* In<sub>4</sub>Ga<sub>3</sub>P<sub>7</sub> (R3m): PBE+D3(BJ) (remark: doubtful: it includes the strain energy of another functional's geometry) formation energy -0.29 eV atom⁻¹
* WSe<sub>3</sub> (P4/nmm): revTPSS (remark: doubtful: it includes the strain energy of another functional's geometry) formation energy 0.23 eV atom⁻¹